Computed values

crystal & space group & functional & remark & E − E(P3221) [meV atom⁻¹] \\
\hline
SiO2 & I41/amd & rigid-ion Morse (force field) & doubtful: it relaxed to a cell whose proportions differ from the given one's by over 8% & 271.7 \\